Within rev-vdW-DF2, HI on the Ni/Si-terminated (111) surface of NiSi (remark: some starts fell apart, so it may be short-lived) is found to have an iodine–hydrogen bond length in the adsorbate of 1.65 Å.